Crystal	Symmetry	Functional	Result
tetragonal ClF4K2La	P4/mmm, No. 123	PBEsol, fully quasi-harmonic	mean linear thermal expansion coefficient at room temperature (full QHA, PBEsol) 40.5 ×10⁻⁶ K⁻¹
hexagonal BMgRh3Si	P-62m, No. 189	PBEsol	mean linear thermal expansion coefficient at room temperature (full QHA, PBEsol) 10.6 ×10⁻⁶ K⁻¹; magnitude ratio of negative to positive mode contributions to the CTE at room temperature (PBEsol) 0.0 %
Zr3B5C	P-62m	PBEsol	mean linear thermal expansion coefficient at room temperature (full QHA, PBEsol) 5.7 ×10⁻⁶ K⁻¹; magnitude ratio of negative to positive mode contributions to the CTE at room temperature (PBEsol) 0.0 %
K2NiF4-type AlCaNdO4	I4mm, No. 107	PBEsol, fully quasi-harmonic	mean linear thermal expansion coefficient at room temperature (full QHA, PBEsol) 12.7 ×10⁻⁶ K⁻¹
PdAg5CdIn	P4/mmm	PBEsol	mean linear thermal expansion coefficient at room temperature (full QHA, PBEsol) 21.1 ×10⁻⁶ K⁻¹; magnitude ratio of negative to positive mode contributions to the CTE at room temperature (PBEsol) 0.0 %
TbB2C2	P4/mbm	PBEsol	mean linear thermal expansion coefficient at room temperature (full QHA, PBEsol) 6.5 ×10⁻⁶ K⁻¹; magnitude ratio of negative to positive mode contributions to the CTE at room temperature (PBEsol) 0.0 %; absolute value of the average CLTE at room temperature, calculated with PBEsol 6.3 ×10⁻⁶ K⁻¹
β-LiPb	Pm-3m	PBEsol	mean linear thermal expansion coefficient at room temperature (full QHA, PBEsol) 34.0 ×10⁻⁶ K⁻¹; magnitude ratio of negative to positive mode contributions to the CTE at room temperature (PBEsol) 0.0 %; PBEsol Bα² (bulk modulus B at 0 K, mean linear CTE α at room temperature) 28.5 J/(m³ K²)
Pr2MgAu5Zn2	R-3m	PBEsol	mean linear thermal expansion coefficient at room temperature (full QHA, PBEsol) 19.1 ×10⁻⁶ K⁻¹; magnitude ratio of negative to positive mode contributions to the CTE at room temperature (PBEsol) 0.0 %; mean linear CTE mismatch vs 21 × 10⁻⁶/K at room temperature (PBEsol) 4.3 ×10⁻⁶ K⁻¹